Computed values

| compound | system | theory | remark | core-level Co 2p3/2 binding energy (from the Fermi level, calibrated to one measured line) [eV] |
|---|---|---|---|---|
| bare Co(0001) surface | surface Co atom (bonded to 9 Co, and to O of the adsorbate; 0.1 Å above the adsorbate-free surface's top heavy atom; one of 2 alike) beside intact adsorbed butanal, adsorbed at a surface density of 1.19 × 10¹⁴ per cm² | r²SCAN ΔSCF on r²SCAN+rVV10 geometries | its lab check passed, but had no case like this; its calibration, in a metal, may not carry over; about the mean of a spin-split line | 778.37 |